Simulation summary

- SiGe (P3m1): GW (G0W0@PBE) calculated minimum direct band gap 1.106 eV
- LaZr3Si4 (Pm), -1.5% biaxial strain in the (001) plane: PBE density of states within about 0.2 eV of the Fermi energy 0.452 states/eV per atom, strain energy 5.267 meV atom⁻¹, average in-plane stress (tensile positive) -2.889 GPa
- WNbVSi<sub>6</sub> (P2, No. 3), -2.4% uniaxial strain along [001]: SevenNet-l3i5 (machine-learned potential) cell volume per atom 14 Å^3/atom
- Ag<sub>2</sub>CuAl (Pmm2, No. 25): PBE density of states within about 0.2 eV of the Fermi energy 0.315 states/eV per atom
- GaAlP<sub>2</sub> (R3m, No. 160), +3% biaxial strain in the (11-20) plane: GFN1-xTB (tight binding) strain energy 16.85 meV atom⁻¹, average in-plane stress (tensile positive) 3.938 GPa
- PbZnTe2 (I4/mcm), at 2 GPa: r2SCAN+SOC cell volume per atom 27 Å^3/atom
- MgZnBiI (P3m1, No. 156): SevenNet-0 (machine-learned potential) (remark: doubtful: it relaxed to a cell whose proportions differ from the given one's by over 8%) compression modulus 28 GPa
- LaLuO<sub>3</sub> (P3m1, No. 156), +1.2% biaxial strain in the (0001) plane: MACE-MPA-0 (machine-learned potential) cell volume per atom 15 Å^3/atom
- YScIn<sub>2</sub>N<sub>4</sub> (R-3m, No. 166): LDA harmonic mean of the directional hole effective masses 0.595 m0
- Hf<sub>2</sub>GeSiO<sub>8</sub> (I-4, No. 82): PBEsol (remark: doubtful) average electron effective mass 1.21 m0
- BaCa<sub>2</sub>Sb<sub>2</sub> (P-3m1, No. 164): PET-OMat-S (machine-learned potential) C44 22.02 GPa
- TaNb<sub>2</sub>P<sub>3</sub> (Imm2, No. 44): PBEsol formation energy from the elements -1.1 eV atom⁻¹